Task: estimate the r²SCAN ΔSCF on HSE06 geometries result for an O atom (bonded to 2 Si at 1.64 to 1.65 Å with an angle of 167°; 2.6 Å into the amorphous SiO2 from the Si/SiO2 interface at the channel's lower face) in a stack of Hf<sub>0.5</sub>Zr<sub>0.5</sub>O<sub>2</sub> on SiO<sub>2</sub>/Si(001) (remark: atoms' shifts narrowly missed their lab check; one small model of the interface).
Answer: O 1s binding energy shift with respect to the average peak position within the amorphous SiO<sub>2</sub> on the upper surface of the channel 0.18 eV

Task: estimate the LAK ΔSCF on r²SCAN geometries result for an O atom (of a hydroxyl; neighbours Zn at 2.05 Å (which has 4 O), In at 2.11 Å (4 O); H at 0.977 Å; 0.98 Å from the defect) at an O vacancy holding two H (charge +2; as one H on metal and a hydroxyl; the missing O was bonded to 4 In; nearest metals In at 1.9 Å, In at 2.2 Å, In at 2.3 Å, In at 2.3 Å and Zn at 3.5 Å) in a-InZnO (In:Zn = 1:1) (remark: a learned potential made the glass; without the cell's charged background, about 0.2 eV higher per unit of positive charge).
Answer: E<sub>B</sub>(O 1s) − ⟨E<sub>B</sub>(O 1s, defect-free film)⟩ 2.03 eV